Calculated properties

B2 Fe1 Ni1(010) (Pmc21), 11.7 Å film
functional: PBEsol
average DOS within approximately ±0.2 eV of the Fermi level: 0.514 states/eV per atom
spin polarization near the Fermi level: -22.63 %
maximum spin magnetic moment on a single atom: 1.198 μ_B

SrLa (P-6m2), (11-20) surface, 11.6 Å film
functional: PBEsol
average DOS within approximately ±0.2 eV of the Fermi level: 1.905 states/eV per atom